DFT results

With N12, we obtain for GaInZnTe2Se2 (#5) a speed of sound (longitudinal, polycrystalline) of 3.238 km s⁻¹, a speed of sound (shear waves, polycrystal) of 1.851 km s⁻¹ and a Debye temperature ΘD from the average sound velocity of 199.8 K.

With PET-OMat-S (machine-learned potential), we obtain for Cu4PtTa (#216) a speed of sound (longitudinal, polycrystalline) of 4.652 km s⁻¹, a speed of sound (shear waves, polycrystal) of 2.448 km s⁻¹ and a Debye temperature ΘD from the average sound velocity of 345.9 K.

Calculations on B2 nickel monoaluminide (#221) with PET-OMAD-S (machine-learned potential) yield a speed of sound (longitudinal, polycrystalline) of 6.262 km s⁻¹, a speed of sound (shear waves, polycrystal) of 3.186 km s⁻¹ and a Debye temperature ΘD from the average sound velocity of 467.8 K.

With DFT (PBEsol), we obtain for Ti2TaMoNb2C6 (C2) (remark: doubtful: it relaxed to a cell whose proportions differ from the given one's by over 8%) a speed of sound (longitudinal, polycrystalline) of 8.516 km s⁻¹, a speed of sound (shear waves, polycrystal) of 5.111 km s⁻¹ and a Debye temperature ΘD from the average sound velocity of 769.1 K.